| Crystal | Space group | Method | Result |
|---|---|---|---|
| Fr2Tl3Sb | C2/c | r2SCAN | mean Bader basin volume (Fr) 49.8 Å³; mean Bader basin volume (Tl) 41.7 Å³; mean Bader basin volume (Sb) 47.9 Å³ |
| Sr2Pd3AuAs4 | No. 115 | r2SCAN | mean Bader basin volume (Sr) 18.4 Å³; mean Bader basin volume (Pd) 20.1 Å³; mean Bader basin volume (Au) 22.9 Å³; mean Bader basin volume (As) 21.1 Å³ |
| BaAu2BiAs | P21/m | r2SCAN+rVV10 | mean Bader basin volume (Ba) 26.2 Å³; mean Bader basin volume (Au) 25.3 Å³; mean Bader basin volume (Bi) 29.3 Å³; mean Bader basin volume (As) 21.7 Å³ |
| Sc2CoPd | No. 123 | r2SCAN | mean Bader basin volume (Sc) 10.8 Å³; mean Bader basin volume (Co) 21.0 Å³; mean Bader basin volume (Pd) 24.2 Å³ |
| Np2O2S | No. 164 | r2SCAN | mean Bader basin volume (Np) 19.4 Å³; mean Bader basin volume (O) 13.4 Å³; mean Bader basin volume (S) 25.8 Å³ |
| Ba4AlNbO8 | No. 14 | r2SCAN | mean Bader basin volume (Ba) 23.6 Å³; mean Bader basin volume (Al) 3.6 Å³; mean Bader basin volume (Nb) 9.0 Å³; mean Bader basin volume (O) 15.5 Å³ |
| Fe6NiIr | Cmmm | r2SCAN | mean Bader basin volume (Fe) 11.1 Å³; mean Bader basin volume (Ni) 12.3 Å³; mean Bader basin volume (Ir) 18.5 Å³ |
| K3EuGe3O8(OH)2 | Pnma | r2SCAN | mean Bader basin volume (K) 20.8 Å³; mean Bader basin volume (Eu) 15.4 Å³; mean Bader basin volume (Ge) 8.1 Å³; mean Bader basin volume (O) 18.0 Å³; mean Bader basin volume (H) 1.5 Å³ |